1. SnSi$_3$O$_8$ in Immm, -1.5% uniaxial strain along [100]: HSE06@PBE theoretical minimum vertical band gap 5.875 eV
2. AlAsSSe$_3$ in P1, -0.8% uniaxial strain along [010]: GGA-PBEsol cell volume per atom 25.1 A^3/atom
3. VNaCs$_2$I$_6$ in P$\bar{3}$m1, +3% shear strain between [1-100] and [0001]: GGA-PBEsol total magnetic moment per atom 0.20 μB/atom
4. PuGe$_2$ in C2/c, +1.5% uniaxial strain along [001]: GGA-PBEsol lattice parameter c 8.446 Å
5. LiH$_3$NI in P2$_1$: rSCAN (remark: doubtful) hole eff. mass (directional harmonic avg.) 1.148 m_0
6. Ni$_3$Pt$_3$Ge$_4$ in Cm, at 10 GPa: GGA-PBEsol cell volume per atom 13.7 A^3/atom
7. SnPb$_4$STe$_4$ in I4mm: r²SCAN+rVV10 (remark: doubtful: the gap is so narrow that the bands may be inverted) electron effective mass 0.27 m_0
8. Sn3Si5C6Ge2 in P3m1: r²SCAN+rVV10 near-Fermi-level density of states (DOS, window half-width ≈ 0.4 eV) 0.119 states/eV per atom
9. InAu2Sb in P4/mmm: optB88-vdW wavenumber of the lowest-lying optical phonon at the Brillouin zone centre (negative if imaginary) 22.76 cm^-1
10. WS$_2$, ultrathin sheet, +0.5% biaxial strain in its plane: GGA-PBEsol E(ε) − E(0) 0.680 meV per atom, avg. in-plane σ$_{2D}$ (tension > 0) 0.914 N/m
11. CuTmGe in P6$_3$mc, +2.4% uniaxial strain along [11-20]: GAM theoretical bandgap energy 0.00 eV
12. Fe2PdNi5 in Pmmm: EAM (force field) (remark: without LO-TO splitting) highest phonon wavenumber at q = 0 (without LO–TO splitting) 296 cm^-1
13. CrMn$_2$SiS$_6$ in R3, on the lattice of Mn2CrGeS6: r2SCAN meta-GGA total magnetic moment per atom 1.20 μB/atom
14. Bi$_2$InTe$_4$ in R3m, R3m order with 30% unlike pairs: r²SCAN+D3(BJ) cell volume per atom 33.3 A^3/atom
15. C$_{10}$H$_4$Cl$_4$N$_2$O$_2$ in C2/c: r²SCAN+D3(BJ) length of lattice vector a 17.66 Å, lattice parameter c 17.44 Å, ρ 1.843 g/cc, mean nearest-neighbor separation 1.349 Å, β angle of the conventional unit cell 116.4 degrees, min. C–1NN distance 1.085 Å
16. Pt$_6$TaTi$_5$ in Cmmm: EAM (force field) polycrystalline shear modulus in the Voigt-Reuss-Hill approximation 27.41 GPa, polycrystalline Young's modulus (Hill) 77.41 GPa, ν$_{VRH}$ 0.412, polycrystalline longitudinal elastic wave velocity v$_l$ 3.677 km/s, polycrystalline transverse sound velocity 1.422 km/s, Debye temperature Θ$_D$ from the average sound velocity 189.6 K
17. Mo$_5$W$_4$Nb in P4/mmm, -2% uniaxial strain along [001]: GGA-PBEsol near-Fermi-level density of states (DOS, window half-width ≈ 0.2 eV) 0.570 states/eV per atom, E(ε) − E(0) 9.295 meV per atom, applied uniaxial stress (σ > 0 for tension) -9.305 GPa
18. AuAgS in P1, P1 order with 62% unlike pairs: r²SCAN+D3(BJ) hole eff. mass (directional harmonic avg.) 0.394 m_0
19. SiTe2 in P21/c: r²SCAN+D3(BJ) cell volume per atom 33.7 A^3/atom
20. AlAuLa in C2/m: MACE-MPA-0 (machine-learned potential) heat of formation -0.65 eV per atom
21. Li5MnPt6 in Immm, on the lattice of Mg5MnPt6: HSE12 total magnetic moment per atom 0.39 μB/atom
22. In$_5$CN$_4$ in I4/m, +0.75% biaxial strain in the (110) plane: GFN1-xTB (tight binding) E(ε) − E(0) 1.277 meV per atom, mean biaxial stress (tension positive) 1.805 GPa
23. Pb$_2$ZnPtO$_6$ in R3: PET-OMat-S (machine-learned potential) cell volume per atom 13.5 A^3/atom
24. InAl$_3$Ga$_4$As$_6$P$_2$ in Cm: HSE12 theoretical bandgap energy 2.05 eV